DFT results

ordered RbKSe<sub>0.25</sub>S<sub>0.75</sub> (Pm) by r2SCAN+D3(BJ)-ATM → enthalpy of formation -1.32 eV per atom